* SrLaAlS<sub>4</sub> (space group P2<sub>1</sub>/m): r2SCAN meta-GGA (remark: elastically unstable) density 3.66 g/cm³
* BaAgAs (space group P6<sub>3</sub>/mmc): r2SCAN+rVV10 band gap pressure coefficient 70.8 meV/GPa, calculated dE_g/d ln V -3.65 eV, calculated change in the smallest direct energy gap per unit volumetric strain -3.65 eV, B 51.6 GPa
* Nd<sub>2</sub>GeO<sub>5</sub> (space group P2<sub>1</sub>/c): HSE06 hybrid DFT (remark: 4f levels left out) calculated bandgap 5.69 eV
* LaSc2Cu6 (space group P6/mmm): r2SCAN meta-GGA ⟨V<sub>Bader</sub>⟩(La) 20.2 Å^3, ⟨V<sub>Bader</sub>⟩(Sc) 11.8 Å^3, ⟨V<sub>Bader</sub>⟩(Cu) 18.3 Å^3
* spinel ZnSc<sub>2</sub>Se<sub>4</sub>: r2SCAN meta-GGA band gap pressure coefficient -26.7 meV/GPa, calculated dE_g/d ln V 1.83 eV, calculated change in the smallest direct energy gap per unit volumetric strain 1.83 eV, B 68.6 GPa
* Rb<sub>2</sub>PdBrCl<sub>3</sub> (space group Amm2): r2SCAN+rVV10 number of electrons in occupied 3p states per Cl atom 5.6, band center ε_3p − E<sub>VBM</sub> of occupied Cl states -2.27 eV
* Au<sub>8</sub>Ge<sub>3</sub>Bi<sub>3</sub> (space group C2/m): r2SCAN meta-GGA number of electrons in occupied 6s states per Bi atom 1.9, mean energy of the filled bismuth 6s states measured from the Fermi level -11.06 eV, number of electrons in occupied 6p states per Bi atom 3.1, mean energy of the filled bismuth 6p states measured from the Fermi level -3.32 eV
* HgGaAlSe4 (space group I-4): r2SCAN with spin–orbit coupling SOC-corrected r2SCAN band gap 1.72 eV